Simulation summary

Task: estimate the GGA-PBE result for cassiterite (SnO2) (+2.25% biaxial strain in (001), no Poisson relaxation).
Answer: strain energy per atom 12.69 meV per atom and direction-averaged in-plane stress σip (positive for tension) 7.036 GPa

Task: estimate the PET-OMat-S (machine-learned potential) result for rock-salt YAs (space group No. 225) ((001)-plane biaxial strain: -1.5%).
Answer: strain energy per atom 6.974 meV per atom and direction-averaged in-plane stress σip (positive for tension) -3.117 GPa

Q: What does GGA-PBEsol give for alpha-AlF3 (space group R-3c) (-1.5% biaxial strain in the (0001) plane)?
A: The strain energy per atom is 1.697 meV per atom and the direction-averaged in-plane stress σip (positive for tension) is -0.878 GPa.

Q: What does GGA-PBE give for cooperite (PtS) (uniaxial strain ε = +1% along [001])?
A: The strain energy per atom is 1.006 meV per atom and the uniaxial stress σ (positive in tension) is 1.675 GPa.